With rSCAN, we obtain for As3P (space group Cm, no. 8) (remark: doubtful: it includes the strain energy of another functional's geometry) an energy of formation of 0.06 eV per atom. Calculations on a (11-20)-oriented PbHgS2 surface (space group R3m, no. 160) (6.1 Å thin film) with LAK (remark: doubtful: it includes the strain energy of another functional's geometry) yield a surface energy of 0.27 J/m².